Cu<sub>4</sub>Hg (I4/m, No. 87)
functional: AM05
DOS near E<sub>F</sub> (about ±0.2 eV): 0.284 states/eV per atom